First-principles data

Calculations on an oxygen monovacancy in CuInW2O8 (C2/c) (crystallographic site 8f, atomic coordinates (0.13, 0.32, 0.1)) with HSE (remark: further charges may be stable) yield a transition level above valence band (+2/0) of 0.42 eV and a transition level below conduction band (+2/0) of 1.27 eV. With HSE, we obtain for an antimony substitutional on silicon in hexagonal molybdenum disilicide a transition level above valence band (+1/0) of 0.54 eV and a transition level below conduction band (+1/0) of 0.00 eV. With r²SCAN+rVV10, we obtain for a neutral gold monovacancy in AuAl5Te8 (P-42m) (Au-rich growth conditions) a unrelaxed formation energy of 0.44 eV. With r²SCAN+rVV10, we obtain for K2AgTaS4(011) surface (Fddd) (terminated by K over S, from the bulk band edges) an ionization energy of 4.5 eV. Calculations on the (100) surface of A15 Ti3Ir (Pm-3n) (ending in half a plane of Ti2Ir over Ti) with r²SCAN yield a tensile surface stress averaged over directions of 1.3 N/m. Calculations on AgFeV2O7(001) surface (P-1) (terminated by O over Ag, from the bulk band edges) with HSE yield an electron affinity of 5.0 eV. With r²SCAN with HSE06 band edges, we obtain for a beryllium monovacancy in BeZnSi2P4 (I-4) (remark: further charges may be stable) a zero phonon line (electron capture at charge +2) of 1.25 eV, a relaxation energy (electron capture at charge +2) of 0.21 eV, a mean phonon energy (electron capture at charge +2) of 33 meV, a lower bound on the Huang Rhys factor (electron capture at charge +2) of 6.5, a classical barrier to nonradiative capture (electron capture at charge +2) of 1.24 eV and an emission peak if radiative (electron capture at charge +2) of 1.03 eV. With r²SCAN with HSE06 band edges, we obtain for a tellurium antisite on the aluminum site in YAlTeO6 (P-31c) (remark: further charges may be stable) a transition level above valence band (+3/+1) of 2.74 eV and a transition level below conduction band (+3/+1) of 2.90 eV. Calculations on ordered GeTe0.2Se0.8(31-2) surface (C2/m) (terminated by Ge5TeSe4 over Ge5TeSe4, from the bulk band edges) with r²SCAN yield an electron affinity of 3.7 eV. Calculations on an antimony substitutional on tellurium in BaGeTeO6 (P312) with r²SCAN with HSE06 band edges (remark: further charges may be stable) yield a transition level above valence band (0/-1) of 1.84 eV and a transition level below conduction band (0/-1) of 3.19 eV. With r²SCAN with HSE06 band edges, we obtain for Zr on La's site in orthorhombic LaYO3 (Pnma) a zero phonon line (hole capture at charge 0) of 4.95 eV, a relaxation energy (hole capture at charge 0) of 1.22 eV, a mean phonon energy (hole capture at charge 0) of 54 meV, a lower bound on the Huang Rhys factor (hole capture at charge 0) of 22.4, a classical barrier to nonradiative capture (hole capture at charge 0) of 2.87 eV and an emission peak if radiative (hole capture at charge 0) of 3.74 eV. With r²SCAN, we obtain for the (001) surface of Rh2FeSb (I4/mmm) (ending in half a plane of FeSb over 2 Rh) an outer atoms move out from slab middle (Fe) of -0.40 Å and an outer atoms move out from slab middle (Sb) of -0.18 Å. Calculations on the (310) surface of Ca5TeSe4 (I4/m) (ending in Ca over Ca3TeSe4) with r²SCAN+rVV10 yield a surface energy of 0.5 J/m2. With r²SCAN, we obtain for the (001) surface of HfZr4C5 (I4/mmm) (ending in ZrC over ZrC and HfC) a surface energy of 1.7 J/m2. With HSE, we obtain for the germanium-vacancy pair (Ge_Zr–V_O) in monoclinic zirconia a transition level above valence band (+2/0) of 3.06 eV, a transition level below conduction band (+2/0) of 2.15 eV, a transition level above valence band (0/-1) of 4.18 eV, a transition level below conduction band (0/-1) of 1.03 eV, a transition level above valence band (-1/-2) of 4.58 eV and a transition level below conduction band (-1/-2) of 0.63 eV. With r²SCAN, we obtain for SrHfPt(102) surface (P4/nmm) (terminated by Pt over Sr and Hf) a surface energy of 1.1 J/m2.